LaFeF6 (space group No. 225), biaxially strained by +0.8% in the (110) plane
functional: PBEsol+DMFT
largest paramagnetic-state d-shell local moment at long times: 4.811 Bohr magnetons
max. d-shell μ_inst: 4.829 Bohr magnetons

HfRuI6 (space group No. 162)
functional: PBEsol+DMFT
largest paramagnetic-state d-shell local moment at long times: 0.000 Bohr magnetons
max. d-shell μ_inst: 1.201 Bohr magnetons

Zr2Fe2Al (space group No. 12)
functional: PBEsol+DMFT
largest paramagnetic-state d-shell local moment at long times: 0.359 Bohr magnetons
max. d-shell μ_inst: 1.810 Bohr magnetons
quasiparticle mass enhancement 1/Z: 1.308

NbCoGa2 (space group No. 123)
functional: PBEsol+DMFT
largest paramagnetic-state d-shell local moment at long times: 0.329 Bohr magnetons
max. d-shell μ_inst: 1.707 Bohr magnetons
quasiparticle mass enhancement 1/Z: 1.510

LaPd2Ga (space group P63/mmc)
functional: PBEsol+DMFT
largest paramagnetic-state d-shell local moment at long times: 0.005 Bohr magnetons
max. d-shell μ_inst: 0.737 Bohr magnetons
quasiparticle mass enhancement 1/Z: 1.009

WC-type molybdenum phosphide
functional: PBEsol+DMFT
largest paramagnetic-state d-shell local moment at long times: 0.065 Bohr magnetons
max. d-shell μ_inst: 1.715 Bohr magnetons
quasiparticle mass enhancement 1/Z: 1.091

NbP2 (niobium diphosphide) (space group No. 12)
functional: PBEsol+DMFT
largest paramagnetic-state d-shell local moment at long times: 0.000 Bohr magnetons
max. d-shell μ_inst: 1.696 Bohr magnetons
quasiparticle mass enhancement 1/Z: 1.045

PdTe2 (space group P-3m1)
functional: PBEsol+DMFT
largest paramagnetic-state d-shell local moment at long times: 0.026 Bohr magnetons
max. d-shell μ_inst: 0.807 Bohr magnetons
quasiparticle mass enhancement 1/Z: 1.018

Ta2NbC3 (space group P4/nmm)
functional: PBEsol+DMFT
largest paramagnetic-state d-shell local moment at long times: 0.076 Bohr magnetons
max. d-shell μ_inst: 1.657 Bohr magnetons
quasiparticle mass enhancement 1/Z: 1.023

Y3IrNi2Al3 (space group P-62m), on the lattice of Y3IrPd2Al3
functional: PBEsol+DMFT
largest paramagnetic-state d-shell local moment at long times: 0.050 Bohr magnetons
max. d-shell μ_inst: 1.002 Bohr magnetons
quasiparticle mass enhancement 1/Z: 1.063

CrN (chromium nitride) (space group No. 187)
functional: PBEsol+DMFT
largest paramagnetic-state d-shell local moment at long times: 0.268 Bohr magnetons
max. d-shell μ_inst: 1.900 Bohr magnetons
quasiparticle mass enhancement 1/Z: 1.312

HfMnAu4 (space group No. 12), sheared by +1.5% between the [010] and [100] axes
functional: PBEsol+DMFT
largest paramagnetic-state d-shell local moment at long times: 3.932 Bohr magnetons
max. d-shell μ_inst: 4.014 Bohr magnetons

HfTiAl6 (space group P-6m2)
functional: PBEsol+DMFT
largest paramagnetic-state d-shell local moment at long times: 0.209 Bohr magnetons
max. d-shell μ_inst: 1.677 Bohr magnetons
quasiparticle mass enhancement 1/Z: 1.083

VPtGe (space group No. 11)
functional: PBEsol+DMFT
largest paramagnetic-state d-shell local moment at long times: 0.225 Bohr magnetons
max. d-shell μ_inst: 1.855 Bohr magnetons
quasiparticle mass enhancement 1/Z: 1.242

LiTaRuSn (space group No. 216)
functional: PBEsol+DMFT
largest paramagnetic-state d-shell local moment at long times: 0.000 Bohr magnetons
max. d-shell μ_inst: 1.460 Bohr magnetons

TiSi (titanium monosilicide) (space group No. 63)
functional: PBEsol+DMFT
largest paramagnetic-state d-shell local moment at long times: 0.063 Bohr magnetons
max. d-shell μ_inst: 1.641 Bohr magnetons
quasiparticle mass enhancement 1/Z: 1.143